{"formula": "Cu₂GeTe₃", "sg": "Cc", "xc": "r2SCAN+rVV10", "shear modulus [GPa]": 26.1, "Young's modulus [GPa]": 68.0, "Poisson ratio": 0.31, "density [g/cm³]": 6.11, "hydrostatic bulk modulus [GPa]": 58.1, "universal anisotropy index": 0.74, "measured": "Cu2GeTe3 (cubic, F-43m): density = 6.14 g/cm³"}
{"formula": "BiCoRuO6", "sg": "P312", "xc": "r2SCAN+U", "plasma frequency [eV]": 1.62, "rms Fermi velocity [×10⁵ m/s]": 2.28, "resistivity times mean free path [×10⁻¹⁶ Ω m²]": 56.8, "lowest plasma frequency [eV]": 1.61, "highest plasma frequency [eV]": 1.66, "resistivity times mean free path along best axis [×10⁻¹⁶ Ω m²]": 56.8}
{"formula": "ScCuZn2", "sg": "Fm-3m", "xc": "r²SCAN", "plasma frequency [eV]": 4.93, "rms Fermi velocity [×10⁵ m/s]": 6.21, "resistivity times mean free path [×10⁻¹⁶ Ω m²]": 13.4}
{"formula": "GdMo5O8", "sg": "P21/c", "xc": "r2SCAN+U", "energy of formation [eV per atom]": -1.99}
{"formula": "C₁₃H₁₄AgF₃N₂O₅S", "sg": "P1̄", "xc": "r2SCAN+rVV10", "mean Bader charge (Ag) [e]": 0.62, "mean Bader charge (C) [e]": 0.45, "mean Bader charge (O) [e]": -1.30, "mean Bader charge (N) [e]": -1.31, "mean Bader charge (H) [e]": 0.08, "mean Bader charge (S) [e]": 3.52}
{"formula": "CdInPuBr₆", "sg": "P3̄1c", "xc": "r2SCAN+U", "other spins edge below the valence band top [eV]": 0.08, "other spins edge above the conduction band bottom [eV]": 1.13}
{"formula": "La₃Pd₃Zn₈", "sg": "Immm", "xc": "r²SCAN", "mean Bader basin volume (La) [Å³]": 22.1, "mean Bader basin volume (Pd) [Å³]": 20.7, "mean Bader basin volume (Zn) [Å³]": 17.4}
{"formula": "InIBr", "sg": "C2", "xc": "r2SCAN+rVV10", "energy of formation [eV per atom]": -0.71}